Computed values

| crystal | symmetry | theory | theoretical band gap [eV] |
|---|---|---|---|
| Ti₂Th₂La₂TlKO₁₂ | Pmma | DFT-r2SCAN | 2.14 |
| Mg24HgZn7O32 | Pm-3m | DFT-HSE06 | 3.08 |
| NbCuLi₂S₄ | P4̄2m | DFT-r2SCAN | 2.23 |
| AgK₃Te | R3c | DFT-HSE06 | 2.12 |
| ZnYKTe₃ | Cmcm | DFT-HSE06 | 2.08 |
| ZrTe₂O₈ | C2/m | DFT-r2SCAN | 2.09 |
| Ti₃MnO₈ | P4̄m2 | DFT-HSE06 | 1.70 |
| Sc₃Lu₃Gd₁₀O₂₄ | P1̄ | DFT-HSE06 | 5.73 |